HISS gives the (010) surface of MgZnS2 [Pnma] (5.5 Å film) a calculated Eg^dir of 3.490 eV.
optB88-vdW predicts that the (100) surface of InAlS2 [C2] (5.0 Å film) has a calculated Eg^dir of 2.826 eV.
DFT-HSE06 gives monoclinic LiTlZnSe2 [C2/m] a calculated Eg^dir of 2.292 eV.
HSE06+D3 gives a free-standing 2D crystal of monoclinic WMoSSe3 [P21/m] (1-layer-thick film) a calculated Eg^dir of 2.168 eV.
DFT-PBEsol predicts that the (11-20) surface of Ga2AlBAs4 [R3m] (9.6 Å film) has a calculated Eg^dir of 0.827 eV.
HISS gives hexagonal BaCuBi [P-6m2] (remark: doubtful) a calculated Eg^dir of 0.988 eV.
r²SCAN+D3(BJ)+SOC predicts that CsHgInCl6 [P312] has a calculated Eg^dir of 3.342 eV.
DFT-HSE06 gives orthorhombic Ba3SiI2 [Fddd] a calculated Eg^dir of 0.660 eV.